WP (space group I41md), (100) face, 6.4 Å thick film | r2SCAN meta-GGA | DOS within ~0.2 eV of E_F: 0.607 states/eV per atom
Sn5Si3 (space group P-43m) | DFT (PBEsol) | mixing energy relative to Si and Sn in the Fd-3m structure: 135.7 meV atom⁻¹
D022 VAl3, (100) face, 9.4 Å thick film | r2SCAN meta-GGA (remark: doubtful: it includes the strain energy of another functional's geometry) | surface energy: 2.11 J/m²
Mo2WAl (space group Imm2) | PET-MAD-S 1.6 (machine-learned potential) | v_t (polycrystal): 3.154 km/s | Θ_D (elastic): 418.9 K
InGaAs2 (space group R3m) | PBE+D3(BJ) (remark: doubtful: it includes the strain energy of another functional's geometry) | ΔE_f: -0.23 eV atom⁻¹
ZnO, (100) film, about 11 Å thick | DFT (PBEsol) | ionisation energy: 5.69 eV
ScFeCl6, nanosheet | HSE03 | ionisation energy: 8.75 eV
Sc3AlN4 (space group R-3m), (11-20) face, 4.7 Å thick film | r2SCAN meta-GGA | ionisation energy: 3.47 eV
HfZrCN (space group P4/mmm), (110) face, 4.6 Å thick film | SevenNet-0 (machine-learned potential) | surface energy: 1.35 J/m²
Ag, (0001) film, about 7 Å thick, with Au for the outermost Ag | r2SCAN+SOC | DOS within ~0.2 eV of E_F: 0.297 states/eV per atom
2H-WTe2, nanosheet, 3 ML | rev-vdW-DF2 | electron affinity χ: 3.92 eV
CaZnC2O6 (space group R-3) | PBE+D3(BJ) | calculated band-gap energy: 4.00 eV